Simulation summary

Calculations on Sn(iPr)(NMe2)3 adsorbed on α-cristobalite SiO2(101) with 4.9 single silanols per nm² (coverage 0.61 per nm², intact) with r2SCAN+rVV10 (remark: this method missed its lab check; at best metastable, as a reacted form is lower in r2SCAN+rVV10) yield a ΔE_ads (negative means binding) of -1.13 eV.
Calculations on SiH₄ adsorption complex on hydroxylated α-Al₂O₃(0001) (5.1 terminal OH/nm², 5.1 bridging OH/nm²) (adsorbed without dissociation, 0.73/nm²) with RPBE-D3//r2SCAN+rVV10 (remark: not checked against measurements) yield a ΔE_ads (negative means binding) of -0.26 eV.
With RPBE-D3//r2SCAN+rVV10, we obtain for WOCl4 adsorbed on Si(100)-(2×1), with one H on each dimer atom (coverage 0.85 per nm², intact) (remark: not checked against measurements; the gap nearly closes, so it's sensitive to the cell and method) a ΔE_ads (negative means binding) of -0.68 eV.
Calculations on HfI₄/hydroxylated m-HfO₂(1̄11), OH density 2.3 nm⁻² terminal and 2.3 nm⁻² bridging (adsorbed without dissociation, 0.76/nm²) with HSE06-D3//r2SCAN+rVV10 (remark: not checked against measurements; at best metastable, as a reacted form is lower in r2SCAN+rVV10; a bond of the surface opens) yield a ΔE_ads (negative means binding) of -3.54 eV.